formula; symmetry; case; theory; total magnetic moment per atom [μB/atom]
tetragonal MnAlSi(001); P4/nmm; 22.8 Å film; PBEsol; 0.55
hexagonal MnFe2Ni(11-20); P-6m2; 6.1 Å film; r²SCAN; 2.65